We ran DFT-PBEsol on Sc4Pt2PdNi (R-3m) (under 8 GPa) and found that its calculated band gap Eg is 0.0 eV.